When Ba₂AlTaO₆ (barium aluminum tantalate) (space group Fm3̄m) is calculated with HSE06, the electron effective mass is 0.84 electron masses. When the rubidium vanadium nitride RbVN₂ (space group Fd3̄m) is calculated with PBEsol+SOC, the electron effective mass is 0.21 electron masses. We ran BEEF-vdW on Hf₂ZrS₅Se (space group Cm) (remark: doubtful) and found that its electron effective mass is 0.67 electron masses. We ran LDA on Na2AlI3 (space group Immm) and found that its electron effective mass is 0.29 electron masses. We ran LAK on the lithium magnesium phosphide LiMgP (space group P6₃mc) and found that its electron effective mass is 0.52 electron masses. When the strontium vanadium oxide Sr₃VO₄ (space group P2/c) is calculated with PBEsol (remark: doubtful), the electron effective mass is 1.63 electron masses. We ran TM on Au₂ZnSiS₂Te₂ (space group C2) (remark: doubtful: the cell isn't fully relaxed) and found that its electron effective mass is 0.30 electron masses. We ran AM05 on the potassium niobium sulfide K₃NbS₄ (space group I4̄3m) and found that its electron effective mass is 1.06 electron masses. We ran LDA on the indium aluminum arsenide In₃Al₂As₅ (space group Imm2) (remark: doubtful: the gap is so narrow that the bands may be inverted) and found that its electron effective mass is 0.03 electron masses. When the lithium bismuth sulfide Li₃BiS₄ (space group I4̄2m) is calculated with PBEsol (remark: doubtful), the electron effective mass is 0.68 electron masses. We ran r²SCAN on MgPo (space group F-43m) and found that its electron effective mass is 0.11 electron masses. When Ba₂Bi₂O₂Se₃ (space group C2/m) is calculated with LDA, the electron effective mass is 0.33 electron masses.